Simulation summary

ordered Mg0.25Cd0.25Zn0.5Se [I-42m] by r²SCAN+D3(BJ) => orientationally averaged effective hole mass (harmonic average) 0.351 mₑ
Ca2PtCu3 [R-3m] by r2SCAN => electronic density of states near the Fermi level (within about 0.2 eV) 0.449 states/eV per atom, unscreened plasma energy averaged over polarisation directions 3.808 eV, Drude ħω_p (ab-plane component) 3.751 eV, intraband plasma frequency ω_p (E ∥ c) 3.920 eV, product of resistivity and electron mean free path, averaged over directions 17.03 10⁻¹⁶ Ω m², basal-plane ρλ 16.95 10⁻¹⁶ Ω m²
Be1 Cd4 Se1 Te4 [I-4m2] by PBEsol => calculated E_g (direct) 0.777 eV
Cu2 In3 [P-3m1], keeping the Ni2In3 lattice by HSE06 => calculated band-gap energy 0.00 eV